Q: What does PBE give for VNbN2(110) surface (Cmc21, No. 36) (7.9-Å-thick slab) (remark: doubtful: it includes the strain energy of another functional's geometry)?
A: The surface energy is 2.8 J/m2.

Q: What does PBEsol give for the (100) surface of In3Ga2AlP6 (C2) (6.0 Å film)?
A: The mean distance to the nearest neighbour is 2.386 Å, the distance between the film's outermost nuclei is 4.591 Å and the shortest distance between two atoms is 2.321 Å.

Q: What does LDA give for a neutral Ga-on-In antisite defect in ordered In0.5Ga0.5As (P3m1, No. 156) (36-atom supercell, elemental reference states) (remark: doubtful: it includes the strain energy of another functional's geometry)?
A: The formation energy is -0.2 eV.

Task: estimate the r2SCAN result for a Zn-on-Li substitution in rocksalt LiF (1 of 27 replaced).
Answer: net spin moment of the cell 1 μB and largest spin moment on one atom 0.230 μB

Task: estimate the WC result for a Zn-on-Ag substitution (site 3 of 3) in dyscrasite (Ag3Sb) (Pmm2, No. 25) (16.7% Zn-doped).
Answer: density of states within about 0.4 eV of the Fermi level 0.332 states/eV per atom

Q: What does r2SCAN give for Li7Sn2(100) surface (Cmmm, No. 65) (9.7-Å-thick slab)?
A: The density of states within about 0.2 eV of the Fermi level is 0.183 states/eV per atom.

Task: estimate the vdW-DF2 result for the (100) surface of Cu2Sb (P4/nmm) (7.9 Å film) (remark: doubtful: it includes the strain energy of another functional's geometry).
Answer: surface energy 0.6 J/m2

Q: What does GFN1-xTB (tight binding) give for Al2AsP (P-4m2)?
A: The volume is 21 Å³/atom.